Compound; Case; Functional; Remark; c-axis lattice strain upon cell relaxation [%]; Lattice strain perpendicular to the c axis upon cell relaxation [%]; Lattice strain Δa/a_0 normalised by the number of dopant atoms per unit volume [Å3]; Calculated strain-only band gap change ΔE_g on doping [eV]
hexagonal SiC (4H, P6₃mc) with 3.0×10²¹ Al atoms/cm³ occupying 6.25% of the C positions; periodic array of neutral dopants, site beside 4 Si (hexagonal), at the undoped r2SCAN lattice, site symmetry 3m; r²SCAN; "not checked against measurements; another form is close in energy, and other methods may prefer it"; 2.746; 1.438; 6.20; -0.063
hexagonal SiC (4H, P6₃mc) with 3.0×10²¹ Bi atoms/cm³ occupying 6.25% of the Si positions; periodic array of neutral dopants, site beside 4 C (quasi-cubic), at the undoped r2SCAN lattice, site symmetry 3m; r²SCAN; "not checked against measurements; another form is close in energy, and other methods may prefer it"; 1.653; 1.425; 4.96; -0.009
4H-SiC (P63mc) with Sb on 0.781% of the Si sites (3.8×10²⁰ cm⁻³); periodic array of neutral dopants, site beside 4 C (hexagonal), at the undoped r2SCAN lattice, site symmetry 3m; r²SCAN; "not checked against measurements; another form is close in energy, and other methods may prefer it"; 0.124; 0.117; 3.16; 0.000